At the r2SCAN+rVV10 with HSE06 band edges level, In2S3 (001) [I4_1/amd] on a CdO (100) [Fm-3m] substrate shows a valence offset (film less substrate) of 0.397 eV and a conduction offset (film less substrate) of 1.45 eV.
According to r2SCAN+rVV10 with HSE06 band edges, F-43m LiZnN(110) on Pm-3m SrTiO3(110) has a valence offset (film less substrate) of 2.22 eV and a conduction offset (film less substrate) of 0.780 eV.
At the r2SCAN+rVV10 with HSE06 band edges level, ZnCr2O4 (110) [Fd-3m] on a GaAs (110) [F-43m] substrate, coincidence cell 2 shows a valence offset (film less substrate) of -1.53 eV and a conduction offset (film less substrate) of 1.42 eV.
According to r2SCAN+rVV10 with HSE06 band edges, BaNiF6 (11-20) [R-3m] on a SrSi6N8 (100) [Imm2] substrate has a valence offset (film less substrate) of -2.08 eV and a conduction offset (film less substrate) of -2.54 eV.
According to r2SCAN+rVV10 with HSE06 band edges, CuAlO2 (01-12) [R-3m] on a BAs (110) [F-43m] substrate has a valence offset (film less substrate) of -1.28 eV and a conduction offset (film less substrate) of 0.467 eV.
According to r2SCAN+rVV10 with HSE06 band edges, AlN (10-10) [P6_3mc] on a Lu2WO6 (101) [P2/c] substrate, coincidence cell 3 has a valence offset (film less substrate) of 2.10 eV and a conduction offset (film less substrate) of 3.00 eV.
At the r2SCAN+rVV10 with HSE06 band edges level, Pa-3 SrN2O6(100) on I4/mmm Sr2TiO4(001) shows a valence offset (film less substrate) of -4.33 eV and a conduction offset (film less substrate) of -2.08 eV.
According to r2SCAN+rVV10 with HSE06 band edges, Bi2Te3 (0001) [R-3m] on a BiOF (001) [P4/nmm] substrate has a valence offset (film less substrate) of 1.90 eV and a conduction offset (film less substrate) of -2.04 eV.
At the r2SCAN+rVV10 with HSE06 band edges level, ZrS2 (0001) [P-3m1] on a BaSnF6 (11-20) [R-3] substrate shows a valence offset (film less substrate) of 4.13 eV and a conduction offset (film less substrate) of -1.95 eV.
At the r2SCAN+rVV10 with HSE06 band edges level, CaPtO3 (110) [Cmcm] on a VFeSb (110) [F-43m] substrate shows a valence offset (film less substrate) of -0.447 eV and a conduction offset (film less substrate) of 1.22 eV.
According to r2SCAN+rVV10 with HSE06 band edges, YPtSb (100) [F-43m] on a LiI (100) [Fm-3m] substrate has a valence offset (film less substrate) of 3.14 eV and a conduction offset (film less substrate) of -1.18 eV.
At the r2SCAN+rVV10 with HSE06 band edges level, P21/c SrNb2O6(010) on I-42d CuAlSe2(110) shows a valence offset (film less substrate) of -2.86 eV and a conduction offset (film less substrate) of -0.664 eV.
According to r2SCAN+rVV10 with HSE06 band edges, InGaN2 (010) [Pmc2_1] [wurtzite (10-10)] on a SrGd2O4 (101) [Pnma] substrate (remark: 4f levels left out) has a valence offset (film less substrate) of 2.04 eV and a conduction offset (film less substrate) of -1.46 eV.
According to r2SCAN+rVV10 with HSE06 band edges, Ba2ZrO4 (001) [I4/mmm] on a SrZrO3 (100) [Pm-3m] substrate has a valence offset (film less substrate) of -0.0605 eV and a conduction offset (film less substrate) of -0.299 eV.
According to r2SCAN+rVV10 with HSE06 band edges, P63/mmc MoTe2(0001) on Fm-3m Be2C(111) has a valence offset (film less substrate) of -0.625 eV and a conduction offset (film less substrate) of -1.33 eV.
According to r2SCAN+rVV10 with HSE06 band edges, SiO2 (01-11) [P3_221] on an InP (110) [F-43m] substrate has a valence offset (film less substrate) of -3.42 eV and a conduction offset (film less substrate) of 3.07 eV.
At the r2SCAN+rVV10 with HSE06 band edges level, InF3 (01-12) [R-3c] on a Mg3P2O8 (011) [P2_1/c] substrate shows a valence offset (film less substrate) of -2.78 eV and a conduction offset (film less substrate) of -3.59 eV.
According to r2SCAN+rVV10 with HSE06 band edges, MgF2 (110) [P4_2/mnm] on a Ca3SiO (001) [Pnma] substrate has a valence offset (film less substrate) of -8.18 eV and a conduction offset (film less substrate) of 0.898 eV.
According to r2SCAN+rVV10 with HSE06 band edges, PbF2 (110) [Fm-3m] on a CuInSe2 (110) [I-42d] substrate has a valence offset (film less substrate) of -2.55 eV and a conduction offset (film less substrate) of 2.14 eV.
At the r2SCAN+rVV10 with HSE06 band edges level, SrCaSn (001) [Pnma] on a CaNb2O6 (110) [Pbcn] substrate shows a valence offset (film less substrate) of 4.39 eV and a conduction offset (film less substrate) of -0.271 eV.
According to r2SCAN+rVV10 with HSE06 band edges, R3m Sb2TeSe2(0001) on P63/mmc MoTe2(0001), fit 2 has a valence offset (film less substrate) of 0.0587 eV and a conduction offset (film less substrate) of -0.646 eV.
At the r2SCAN+rVV10 with HSE06 band edges level, F-43m ZnSe(110) on Fm-3m CaO(100) shows a valence offset (film less substrate) of 0.555 eV and a conduction offset (film less substrate) of -2.42 eV.
At the r2SCAN+rVV10 with HSE06 band edges level, C2/c Bi2Se3O10(100) on Fm-3m YN(100) shows a valence offset (film less substrate) of -2.62 eV and a conduction offset (film less substrate) of 1.01 eV.
At the r2SCAN+rVV10 with HSE06 band edges level, KBr (100) [Fm-3m] on a Si (110) [Fd-3m] substrate, coincidence cell 3 shows a valence offset (film less substrate) of -2.23 eV and a conduction offset (film less substrate) of 2.17 eV.
According to r2SCAN+rVV10 with HSE06 band edges, Cs2PtC2 (10-10) [P-3m1] on a CuGaS2 (110) [I-42d] substrate, coincidence cell 2 has a valence offset (film less substrate) of 2.27 eV and a conduction offset (film less substrate) of 1.60 eV.
At the r2SCAN+rVV10 with HSE06 band edges level, AgLaOS (001) [P4/nmm] on a ZnGa2O4 (100) [Fd-3m] substrate shows a valence offset (film less substrate) of 2.43 eV and a conduction offset (film less substrate) of 0.409 eV.
At the r2SCAN+rVV10 with HSE06 band edges level, P21/m HfS3(001) on Pa-3 MgSe2(110) shows a valence offset (film less substrate) of -1.07 eV and a conduction offset (film less substrate) of -1.80 eV.
According to r2SCAN+rVV10 with HSE06 band edges, CdTe (100) [F-43m] on a SnSe (010) [Cmcm] substrate has a valence offset (film less substrate) of -0.382 eV and a conduction offset (film less substrate) of 0.420 eV.
At the r2SCAN+rVV10 with HSE06 band edges level, P4/nmm SrHCl(001) on P42/mnm TiO2(100), fit 2 shows a valence offset (film less substrate) of 1.40 eV and a conduction offset (film less substrate) of 3.06 eV.
At the r2SCAN+rVV10 with HSE06 band edges level, ScAlN2 (100) [Pmc2_1] [wurtzite (11-20)] on a Cu3AsS4 (010) [Pmn2_1] substrate, coincidence cell 2 shows a valence offset (film less substrate) of -0.143 eV and a conduction offset (film less substrate) of 3.10 eV.
According to r2SCAN+rVV10 with HSE06 band edges, SnS2 (0001) [P-3m1] on a HfSiO4 (101) [I4_1/amd] substrate has a valence offset (film less substrate) of -0.500 eV and a conduction offset (film less substrate) of -5.51 eV.
At the r2SCAN+rVV10 with HSE06 band edges level, Dy2O3 (110) [Ia-3] on an In2O3 (110) [Ia-3] substrate (remark: 4f levels left out) shows a valence offset (film less substrate) of -0.257 eV and a conduction offset (film less substrate) of 2.63 eV.